Q: What does r2SCAN+rVV10 give for a surface Zr atom (bonded to 6 O, and to O of the adsorbate; 1.3 Å below the adsorbate-free surface's top heavy atom; one of 2 alike) beside reacted HCOOH (split into CHO2 (on Zr) and H (on O)) on bare, unpassivated (-111) surface of the monoclinic polymorph of ZrO<sub>2</sub> (coverage 0.75 per nm²) (remark: other products may be lower)?
A: The minimum Zr–O bond length is 2.06 angstrom, the longest Zr–O bond is 2.24 angstrom and the Zr–O(ads) bond length is 2.20 angstrom.